Calculated properties

Formula  Case  Functional  Remark  Result
hydroxylated α-cristobalite SiO2(101) (single silanols, 4.9 OH/nm²)  band of the skeletal bend at CH bonded to two C and Ru (mixed with the bend of CH bonded to two C and Ru; skeletal bend at Ru bonded to five C and two O; the higher in wavenumber of 2 such; one mode per cell) at the reacting site before the step O-Ru(C5H5)* + H2O → O-Ru(OH)* + CpH (earlier: RuCp2 binds at O-H and loses Cp as CpH), 1.6 nm² supercell  r2SCAN+rVV10  -  band composition (share of the assigned motion) 50 %
Sn(NMe2)4 adsorbed on hydroxylated β-Ga2O3(010), with 5.8 terminal OH and 5.8 bridging OH per nm²  adsorbed without dissociation, 0.73/nm²  HSE06-D3//r2SCAN+rVV10  not checked against measurements  E_ads (negative for stable adsorption) -1.44 eV
amorphous In-Ga-Zn oxide (In:Ga:Zn = 1:4:1)  O atom (bonded to 1 In, 2 Ga and 1 Zn; 2.51 Å from the defect) at an O vacancy holding one H (charge -1; as H on metal; the missing O was bonded to 1 In, 1 Ga and 1 Zn; nearest metals Zn at 2.2 Å, Ga at 2.2 Å, In at 2.5 Å, Ga at 2.8 Å and Zn at 3.1 Å)  LAK on r2SCAN geometries  such values missed their lab check; a learned potential made the glass; it may ionize in a larger cell; metals trap two of the electrons, and in HSE06 such forms are almost never as stable as charge +1  ¹⁷O NMR quadrupolar coupling parameter C_Q -1.47 MHz
polar orthorhombic (Pca21) HfO2 with Gd on 6.25% of the cation sites and compensating vacancies on 1.56% of the O sites  (001) film at -1% biaxial strain, one quasi-random Hf30Gd2O63 cell, lowest unconstrained path found for polarization reversal in 32 formula units  r2SCAN+rVV10  not checked against measurements; the path passes a structure below both polar states  ΔE_sw (switching barrier) 32.6 meV per formula unit
Ru/Ir(111) (single Ru adatom, 0.25 ML Cl)  -  r2SCAN+rVV10  not checked against measurements; a lower route may have been missed; a lower site may have been missed; the adatom is metastable, as it's lower once it enters or rearranges the surface; it may sink or react before it hops; it has partly or wholly broken a bond of the surface; the slab's magnetism may be an artefact; the added element's arrangement is assumed  adatom migration barrier for hopping in the most favorable direction 0.638 eV
the aqueous oxidation of the Si-Si bond of SiF3-Si(SiH3)2GeH3 (a cluster model of SiGe) by HO2⁻  3 further explicit waters, etchant at 1 mol/L, an alternative to the lowest path found, multistep oxidation  LC-ωPBE-D3(BJ)/SMD//B3LYP-D4  this method missed its lab check; rough, as a constrained structure stands in for a saddle  Δ‡G at 25 °C (greatest increase from the reactants or any preceding local minimum) 110.6 kJ/mol
HfF4 surface with (100) orientation  ligand transfer F* + TiCl4 → Cl* + TiFCl3, which hands Cl to a top Hf atom (originally bonded to 6 F; already with 2 Cl in place of as many F), surface unit cell of 1.52 nm²  ωB97M-V//r2SCAN+rVV10  r2SCAN+rVV10 missed its lab check on barriers; a higher saddle may lie on the way; other bonds change too; the barrier may be largely the molecule's release from another site; the saddle may be that of another motion  reaction barrier with respect to the adsorbed reactant 0.70 eV; transition-state energy relative to the separated reactants -0.35 eV; energy barrier of the back reaction from the adsorbed products 0.31 eV; overall activation energy with desorption included, taken as the largest climb from any state to a later one 1.52 eV
reaction Mo(C6H6)2* + O* → Mo(cyclo[CCHCHCHCHCH])(C6H6)* + OH* on Mo(321) precovered with 10.8 O per nm²  1.67 nm² surface supercell  RPBE//rev-vdW-DF2  includes a transfer of charge that depends on the cell, and is probably overstated; an adsorbed state may be short-lived; it may split as it lands; the barrier may be too high, as the path starts above the reactants' lowest state  activation energy relative to the separately adsorbed reactants 3.79 eV
bilayer of GaSe-type Ga2SeTe (Se-Ga-Ga-Te from the bottom) on ZrSe2 sliding from AbC AccA to AbC BaaB stacking  site letters run upward, cations lowercase and anions uppercase, layers constrained to equal in-plane lattice constants  rev-vdW-DF2  not checked against measurements; rough, as the gap is nearly or fully closed  change in the electrostatic potential discontinuity, top-side minus bottom-side vacuum -40.9 mV; switchable vertical polarization in 2D (half the absolute difference in areal dipole density between the two states) 0.181 pC/m
amorphous phase of WO3  reaction W-O + NH3 → W-NH2 + H-O of one molecule with one W-O bond, at one 1.7 Å bond picked as typical, with the attacked W bonded to 5 O, and the leaving O to 1 W, at the transition state  r2SCAN+rVV10  a learned potential made the glass; its cells are open ones, with large voids; the attacked bond doesn't fully break  net Bader charge of the tungsten atom under attack 3.08 e; Bader charge q(O) of the leaving atom -1.04 e; Bader charge of the molecule-derived N -1.32 e; Bader charge on the transferred H atom 0.64 e
clean Ru(0001)  band of the W-F stretch of F bonded to Ru and W (2 modes per cell) at the reacting site after the step WF4* → WF3* + F* (earlier: WF6 dissociates at its bond to F, then the fragment gives F to the face), 1.0 nm² supercell  r2SCAN+rVV10  such values missed their lab check in r2SCAN+rVV10; the product may have lower forms  intensity-weighted average harmonic wavenumber 513 1/cm
Al2O3(0001) (α phase, hydroxylated, terminal OH: 5.1 nm⁻², bridging OH: 5.1 nm⁻²)  Cl atom (bonded to Al of the surface) of reacted BCl3 (split into BCl2 (on O) and Cl (on Al)), surface coverage 0.73 nm⁻²  HSE06 ΔSCF on r2SCAN+rVV10 geometries  its lab check passed, but had no case like this; other products may be lower  Cl 2p3/2 core ionization energy (relative to the vacuum level of the surface with no adsorbate, calibrated using one experimental peak) 204.51 eV
H2O2 + SiF(OH)(OSiH3)2 → SiF(OH)(OOH)(OSiH3) + SiH3(OH) (in water)  in pure water, 1 M undissociated molecules, continuum solvation only  ωB97M-V/C-PCM//B3LYP-D4  checked against only a few measurements  reaction free energy at 25 °C 34.3 kJ/mol
Ga_Al at the fcc Al Σ9 (221)[1-10] symmetric tilt grain boundary  Ga boundary coverage Γ = 1/(0.48 nm²), extension normal to the boundary at 0 K with the in-plane lattice clamped, bicrystal with 80 sites, least width 5.6 Å and 14 Å between adjacent boundaries, its length with clean boundaries defining zero strain  DFT-r2SCAN  not fully relaxed  r_void (largest void, to the closest nucleus) at 21% applied strain 3.0 Å; max. lateral slip, neighbouring atoms, 21% strain 0.7 Å
gaseous Rh(Me-amd)(C2H4)  name: (N,N'-dimethylacetamidinato)(ethylene)rhodium  binary-encounter-Bethe (BEB) theory on G0W0 levels//ωB97X-D3(BJ)  not checked against measurements  total electron-impact ionization cross section at 50 eV 29.4 Å²; total electron-impact ionization cross section at 70 eV 30.8 Å²; total electron-impact ionization cross section at 100 eV 29.8 Å²; total electron-impact ionization cross section at 200 eV 23.7 Å²; total electron-impact ionization cross section at 500 eV 13.9 Å²; total electron-impact ionization cross section at 1000 eV 8.44 Å²
rhombohedral Bi2Se3  Co interstitial  r2SCAN+rVV10  a lower state may be missing  number of unpaired electrons per defect of charge +2 3; number of unpaired electrons per defect of charge +1 2; Co local moment for q = +2 (PAW sphere) 2.30 μ_B; Co local moment for q = +1 (PAW sphere) 1.85 μ_B